{"compound": "CuTc on amorphous ZrO2", "method": "r2SCAN with HSE06 band edges", "remark": "a learned potential made the glass; doubtful", "p-type barrier height [eV]": 3.79}
{"compound": "Nb on top of BeTe(110)", "method": "r2SCAN", "interface energy [J m-2]": 0.349}
{"compound": "TaRu", "space_group": "P4/mmm", "system": "partner: MgO(001)", "method": "r2SCAN", "W_ad on MgO(001) (r2SCAN) [J m-2]": 2.08, "r2SCAN ratio of work of adhesion on MgO(001) to work of cohesion": 0.34}
{"compound": "Na2HgO2(001) grown on MgF2(100)", "method": "r2SCAN+rVV10 with HSE06 band edges", "VBM of Na2HgO2 relative to MgF2 [eV]": 6.81, "CBM of Na2HgO2 relative to MgF2 [eV]": -0.0279}
{"compound": "Zr2Ni(110) on a NbSe2(0001) substrate", "method": "r2SCAN+rVV10", "separation work [J m-2]": 3.15, "closest atomic contact across the interface [Å]": 2.65, "contact potential difference Φ(Zr2Ni) − Φ(NbSe2) [eV]": -2.26}
{"compound": "Ba3TiS5(001) on an InP(100) substrate", "method": "r2SCAN+rVV10", "closest atomic contact across the interface [Å]": 2.54}
{"compound": "I4/mmm VNi3(001) on R-3m CdCN2(01-12)", "method": "r2SCAN+rVV10 with HSE06 band edges", "remark": "this method failed a lab check: a barrier's change between two metals on one substrate", "n-type barrier height [eV]": 1.24, "p-type barrier height [eV]": 2.36}
{"compound": "ErMg(100) on a Sr2TiO4(001) substrate", "method": "r2SCAN+rVV10", "closest atomic contact across the interface [Å]": 2.11, "dipole potential step across the interface [eV]": 1.84}